{"formula": "amorphous InGaZnO4 of low density (4.75 g/cm³)", "case": "Zn atom (bonded to 3 O; 3.62 Å from the defect) at an O vacancy holding one H (charge +1; as H on metal; the missing O was bonded to 3 In; nearest metals In at 2.0 Å, In at 2.2 Å, In at 2.3 Å, Ga at 3.2 Å and Zn at 3.6 Å)", "xc": "HSE06 on r2SCAN geometries", "remark": "such values missed their lab check; a learned potential made the glass", "⁶⁷Zn quadrupolar coupling constant C_Q [MHz]": 51.2}
{"formula": "a-In–Ga–Zn–O with cation ratio In:Ga:Zn = 3:1:2", "case": "Zn atom (bonded to 4 O at 1.89 to 2.06 Å), quenched, defect-free, sample ID 6", "xc": "LAK on r2SCAN geometries", "remark": "such values missed their lab check; a learned potential made the glass; the sign means little, as η is near 1", "⁶⁷Zn quadrupolar coupling constant C_Q [MHz]": 19.6}
{"formula": "amorphous oxide of In and Zn in the atomic ratio 1:5", "case": "Zn atom (bonded to 4 O; 2.69 Å from the defect) (the lower in coupling of 2 such) at interstitial H (charge -1; as H on metal; nearest metals Zn at 1.6 Å, Zn at 1.7 Å, Zn at 2.7 Å, Zn at 2.7 Å and Zn at 2.8 Å)", "xc": "r2SCAN", "remark": "such values missed their lab check; a learned potential made the glass; usually not the lowest form at this charge", "⁶⁷Zn quadrupolar coupling constant C_Q [MHz]": -15.8, "EFG asymmetry parameter η": 0.77}
{"formula": "a-In–Ga–Zn–O with cation ratio In:Ga:Zn = 1:1:2", "case": "Zn atom (neighbours O at 2.04, 2.05, 2.17, 2.27 and 2.39 Å; H at 1.82 Å; nearest metal In at 3.10 Å; 1.82 Å from the defect) at interstitial H (charge -1; as H on metal; nearest metals Zn at 1.8 Å, In at 1.9 Å, Zn at 2.9 Å, Ga at 3.0 Å and Zn at 3.2 Å)", "xc": "LAK on r2SCAN geometries", "remark": "such values missed their lab check; a learned potential made the glass; usually not the lowest form at this charge; the sign means little, as η is near 1", "⁶⁷Zn quadrupolar coupling constant C_Q [MHz]": -11.8, "EFG asymmetry parameter η": 0.94}
{"formula": "a-In–Ga–Zn–O with cation ratio In:Ga:Zn = 1:3:6", "case": "Zn atom (bonded to 4 O; 3.58 Å from the defect) at interstitial H (charge -1; as a hydroxyl; nearest metals Ga at 2.4 Å, Zn at 2.5 Å, Zn at 2.6 Å, Zn at 2.7 Å and Ga at 2.9 Å)", "xc": "LAK on r2SCAN geometries", "remark": "such values missed their lab check; a learned potential made the glass; metals trap two of the electrons, and in HSE06 such forms are almost never as stable as charge +1; includes a lasting rearrangement of the glass", "⁶⁷Zn quadrupolar coupling constant C_Q [MHz]": -22.2}
{"formula": "amorphous oxide of In and Zn in the atomic ratio 1:3", "case": "Zn atom (bonded to 4 O; 3.41 Å from the defect) at an O vacancy holding one H (charge +1; as H on metal; the missing O was bonded to 2 In and 2 Zn; nearest metals In at 2.1 Å, Zn at 2.2 Å, In at 2.5 Å, Zn at 2.7 Å and Zn at 2.7 Å)", "xc": "LAK on r2SCAN geometries", "remark": "such values missed their lab check; a learned potential made the glass", "⁶⁷Zn quadrupolar coupling constant C_Q [MHz]": -32.7}